- amorphous InGaZnO4 (cooled at 3 K/ps), In atom (with a share of the trapped electrons; neighbours O at 2.19, 2.24, 2.29 and 2.33 Å; H at 1.96 Å; nearest metal In at 2.93 Å; 1.81 Å from the defect) at an O vacancy holding one H (charge -1; as H on metal; the missing O was bonded to 2 In and 1 Zn; nearest metals In at 1.8 Å, In at 1.8 Å, Zn at 2.0 Å, Ga at 3.0 Å and Ga at 3.4 Å): r2SCAN (remark: such values missed their lab check, which had only other elements; a learned potential made the glass; metals trap two of the electrons, and in HSE06 such forms are almost never as stable as charge +1) ¹¹⁵In quadrupole coupling C_Q (eQV_zz/h) 137 MHz, quadrupolar asymmetry parameter ηQ 0.37